## NaLi3Te2 (P-4m2)
HSE06 hybrid DFT results
computed electronic band gap: 3.34 eV